Calculated properties

When an O vacancy with added Cl near the interface of SiO2 on Si0.75Ge0.25(001) strained to Si (d_int = 0.3 Å (in Si0.75Ge0.25, from interface #1)) is calculated with TASK (remark: one site in one model; the same calculation in HSE06 missed its lab check), the ε(+1/-1) − E_VBM, Si0.75Ge0.25 is 0.47 eV.